{"compound": "Ta4NbMo2C7", "space_group": "Cm", "system": "neutral Mo-on-Ta antisite (site 3 of 4), 42-atom cell, from the pure elements", "method": "DFT (PBEsol)", "ΔE_f [eV]": 1.48}
{"compound": "ordered PbS0.25Se0.25Te0.5", "space_group": "R-3m, #166", "system": "neutral Te antisite on the Pb site (next to 3 Se and 3 Te), 32-atom cell, from the pure elements", "method": "optB88-vdW", "remark": "doubtful: it includes the strain energy of another functional's geometry", "ΔE_f [eV]": 2.17}